First-principles data

DFT (r2SCAN) predicts that a (110)-oriented surface of orthorhombic EuPdGa3 in Cmcm (Ga termination above 2 Ga) has an electron work function of 4.08 eV.

DFT (r2SCAN) gives the (110) surface of Ca2RhCuIn in Imm2 (ending in In over Ca) an electron work function of 3.59 eV.

DFT (r2SCAN) predicts that a (111)-oriented surface of cubic Ti6Ru7Al16 in Fm-3m (3 Al termination above Al) has an electron work function of 4.40 eV.

DFT (r2SCAN) gives the (100) surface of Ba2AgAu3Zn4 in P-4m2 (ending in BaAgAuZn2 over BaAu2Zn2) an electron work function of 3.34 eV.

DFT (r2SCAN) gives a (10-11)-oriented surface of hexagonal PrPt4B in P6/mmm (Pt termination above Pt and 2 Pt) an electron work function of 4.98 eV.

DFT (r2SCAN) predicts that a (001)-oriented surface of monoclinic Fe7Co in C2/m (a half layer of Fe termination above Fe, Fe, Fe and Co) has an electron work function of 3.94 eV.

r²SCAN+rVV10 predicts that the (001) surface of Bi3S4 in C2/m (ending in half a plane of S over half a plane of Bi, half a plane of S and Bi) has an electron work function of 4.22 eV.

r²SCAN+rVV10 predicts that a (111)-oriented surface of rock-salt scandium bismuthide in Fm-3m (a half layer of Sc termination above Bi) has an electron work function of 2.83 eV.